HSE06 run on monoclinic Ca2Ni3O8 (1 1 0) surface (space group C2/m), 15.0 Å film finished: electron affinity = 4.39 eV
HLE17 run on HfZr2S6 (space group P-31m), sheet, 1 layer finished: electron affinity = 6.54 eV